Computed values

* Mo2NbHfN4 (space group No. 164), 33% unlike-species pairs, P-3m1 ordering: PBEsol formation energy from the elements -1.0 eV per atom
* MnCoY (space group No. 51): PBEsol formation energy from the elements 0.0 eV per atom
* Al7P2AsSb4 (space group R3m): PET-OMat-S (machine-learned potential) formation energy from the elements -0.3 eV per atom
* FeCuNaTeSe (space group No. 156): PET-OMat-S (machine-learned potential) formation energy from the elements -0.3 eV per atom
* HfGaNaTe4 (space group No. 8): LAK (remark: doubtful: it includes the strain energy of another functional's geometry) formation energy from the elements -0.6 eV per atom
* Ta2Nb2VC5 (space group R3m): vdW-DF-C09 (remark: doubtful: it includes the strain energy of another functional's geometry) formation energy from the elements -0.7 eV per atom
* ZnV4C2As (space group No. 187): r2SCAN+rVV10 (remark: doubtful: it includes the strain energy of another functional's geometry) formation energy from the elements -0.5 eV per atom
* SnCdK2I6 (space group No. 146): PET-OMAD-S (machine-learned potential) formation energy from the elements -1.0 eV per atom
* IrCsS2 (space group No. 194): PET-OMat-S (machine-learned potential) formation energy from the elements -0.6 eV per atom
* InB4P3N2 (space group No. 160): r2SCAN+rVV10 formation energy from the elements -0.2 eV per atom
* Ta2CrAg (space group P4/mmm): MACE-MPA-0 (machine-learned potential) (remark: doubtful: it relaxed to a cell whose proportions differ from the given one's by over 8%) formation energy from the elements 0.2 eV per atom
* Na2LiSbSe4 (space group I-4): HSE06 formation energy from the elements -0.8 eV per atom
* TlInF6 (space group No. 148): TM (remark: doubtful: it includes the strain energy of another functional's geometry) formation energy from the elements -2.2 eV per atom
* TaSrNO2 (space group No. 46): vdW-DF2 (remark: doubtful: it includes the strain energy of another functional's geometry) formation energy from the elements -2.8 eV per atom
* BaCuO6I (space group P-31m): SevenNet-l3i5 (machine-learned potential) formation energy from the elements -0.7 eV per atom
* Al2Ge3 (space group No. 69): PBEsol formation energy from the elements 0.2 eV per atom